τ-MnAl in P4/mmm, no. 123
functional: LDA
elastic constant C12: 57.28 GPa
elastic constant C13: 122.0 GPa
elastic constant C33: 167.2 GPa
elastic constant C44: 141.1 GPa
largest spin moment on one atom: 2.410 μB
experimental value: MnAl (τ, P4/mmm): ordered moment 1.94 μB (for Mn)

TaNbSb2 in Imm2
functional: PBE
lowest optical phonon at the zone centre (negative if imaginary): 100.0 cm⁻¹